First-principles data

With r2SCAN, we obtain for a (201)-oriented surface of orthorhombic CaSi2O5 (space group Pbam) an ionization potential of 7.04 eV. Calculations on rhombohedral As8S3 (space group R-3m) with r2SCAN+rVV10 yield a density of 4.80 g/cm³, an energy above competing phases of 59 meV/atom, a cohesive energy of 3.10 eV/atom and a states at Fermi level of 0.10 per eV per atom. With r2SCAN, we obtain for tetragonal BaPdSi3 (space group I4mm) a ratio of the second-greatest to the greatest of the three principal plasma energies of 1, a share of sunlight that a flat surface absorbs of 43 %, a transmittance of daylight through a film 10 nm thick of 32 %, a plasmonic quality −ε1/ε2 at 633 nm of 0.00, a reflectance at 633 nm of 45 % and a contrast of the reflectance between polarisations at 633 nm of 14 points. Calculations on rhombohedral LaGaTe2 (space group R-3m) with DD-r2SCANH with spin-orbit coupling yield a calculated band gap of 1.05 eV. With r2SCAN, we obtain for tetragonal LaHg2Bi (space group P4/mmm) a volume of 28.4 Å³ per atom. Calculations on calcite-type VBO3 (space group R-3c) with r2SCAN (remark: without scattering by spins) yield a lattice thermal conductivity along a at 300 K by the Boltzmann equation in r2SCAN of 31.22 W/(m K), a lattice thermal conductivity along b at 300 K by the Boltzmann equation in r2SCAN of 31.22 W/(m K), a lattice thermal conductivity along c at 300 K by the Boltzmann equation in r2SCAN of 30.21 W/(m K), a mean lattice thermal conductivity with one isotope of each element at 300 K by the Boltzmann equation in r2SCAN of 31.13 W/(m K) and a lattice thermal conductivity in its best direction at 300 K by the Boltzmann equation in r2SCAN of 31.22 W/(m K). With r2SCAN+rVV10, we obtain for AgInSnSe4 (space group I-4) a lattice thermal conductivity in its best direction at 300 K by the Boltzmann equation in r2SCAN of 2.03 W/(m K). Calculations on cubic Ba3Pt4In4 (space group I-43m) with r2SCAN yield an energy of formation of -0.78 eV per atom.